Calculated properties

an extra Zn atom in amorphous ZrSiO4, charge +2, Fermi level at mid-gap, mean over cells' lowest sites | HSE06 on r2SCAN geometries (remark: not checked against measurements; a learned potential made the glass) | solution energy relative to a free Zn atom -2.34 eV
surface step acac* → CH₃CCHC(CH₃)O* + O* on the Al-terminated Ni₂Al₃(10-11) surface, acac: acetylacetonate | RPBE//rev-vdW-DF2 (remark: not checked against measurements) | ΔE_r (each adsorbed species calculated separately) -1.31 eV
CdMg₃Te₄ in No. 215, As interstitial, an ordered alloy | r2SCAN+rVV10 with HSE06 band edges (remark: a lower state may be missing) | lowest stable defect charge state -1 e
Al on Ga's site with added H near the interface of amorphous Al2O3 on β-Ga2O3(-201), 2.3 Å into the β-Ga2O3 from interface 1 | HSE06 (remark: one site in one model; its depth differs with its charge; not checked against measurements) | binding energy (positive if bound) relative to a free H atom (Fermi level at the VBM of β-Ga2O3) 5.36 eV | binding energy (positive if bound) relative to a free H atom (Fermi level at mid-gap of β-Ga2O3) 3.26 eV | binding energy (positive if bound) relative to a free H atom (Fermi level at the CBM of β-Ga2O3) 1.16 eV
gas-phase conversion of Al(CH₃)₂Cl to Al(CH₃)₂(PH₂) via protonolysis by PH₃ with release of HCl | CCSD(T)//ωB97X-D3(BJ) | 298 K reaction enthalpy 123.1 kJ mol⁻¹
polar orthorhombic (Pca21) Hf0.5Zr0.5O2 with Gd on 12.5% of the cation sites and compensating vacancies on 3.12% of the O sites, clamped to the polar phase's (001) plane at 0% biaxial strain, in its own lowest orientation, one quasi-random Hf14Zr14Gd4O62 cell | r2SCAN+rVV10 | average QTAIM atomic charge of Gd 2.21 e | average QTAIM atomic charge of Hf 2.72 e | average QTAIM atomic charge of Zr 2.68 e | average QTAIM atomic charge of O -1.36 e
Si(100)-(2×1), with one OH and one H on each dimer, and every OH on the same side of the row, I atom (bonded to Si of the surface; accepting an H bond from O) of reacted HI (split into I (on Si) and H (on Si)), coverage 0.85 per nm² | r2SCAN on r2SCAN+rVV10 geometries (remark: the surface is metastable, as it has a lower form; other products may be lower) | Bader charge on I in the ground state -0.53 e | final-state Bader charge of I, including the core-hole charge 0.09 e | screening electrons gained by the adsorbate with the core hole (Bader count, which overstates charge transfer) 0.38
β-Ga₂O₃ in No. 12, Zr-on-Ga substitution complexed with a Li-on-Ga substitution, charge 0, spin 1/2, on the Ga site with 4 O at a mean 1.84 Å and the Ga site with 6 O at a mean 2.00 Å, about C1 symmetry, nucleus: Ga with 4 O at 1.83 to 1.86 Å, 3.29 Å from the atom with the most spin | r2SCAN on HSE06 geometries (remark: the isotropic part lacks core polarization; in a test radical the isotropic part was over 25% off the all-electron value) | ⁶⁹Ga isotropic hyperfine coupling -23.4 MHz | ⁶⁹Ga anisotropic hyperfine parameter b (A∥ = a + 2b) 0.62 MHz
O vacancy near the interface of the (001) face of monoclinic ZrO₂ on amorphous SiO₂, 1.9 Å into the amorphous SiO2 from interface 2, at a site bonded to 2 Si | HISS (remark: one site in one model; not converged with the cell's size; the same calculation in HSE06 missed its lab check) | U_eff (q = +1) -3.45 eV
interstitial hydrogen near the interface of hexagonal BN on single-layer WSe₂, 0.5 Å into the monolayer WSe2 from interface 2, bonded to 1 N at charge +1, bonded to 1 B at charge -1 | HSE06+D3(BJ) (remark: one site in one model; a metastable level; includes a wider rearrangement of the stack; not converged with the cell's size; this method missed its lab check; includes rebonding) | vertical 0 → -1 transition level above the valence band maximum of monolayer WSe₂ 1.44 eV | E_relax after vertical transition (0 → -1) 0.46 eV | vertical -1 → 0 transition level above the valence band maximum of monolayer WSe₂ 0.16 eV | E_relax after vertical transition (-1 → 0) 0.82 eV | mass-weighted atomic displacement on charge capture or emission, ΔQ (0/-1) 3.2 amu^½ Å
Al in No. 225, vacancy-assisted Co migration, on Al's site, paired with a vacancy of Al | r2SCAN | magnetic moment of Co at the transition state 1.43 Bohr magnetons | V_rel (saddle point) -7.2 Å^3 | minimum Co-Al distance at the transition state 2.46 Å
amorphous In-Ga-Zn oxide (In:Ga:Zn = 1:1:4), Ga atom (bonded to 4 O; 3.73 Å from the defect) at an O vacancy (charge +2; the missing O was bonded to 1 In and 2 Zn; nearest metals Zn at 1.9 Å, Zn at 2.2 Å, Zn at 2.6 Å, In at 3.0 Å and In at 3.4 Å) | r2SCAN (remark: such values missed their lab check; a learned potential made the glass) | C_Q(⁷¹Ga) 15.1 MHz | electric field gradient asymmetry parameter 0.78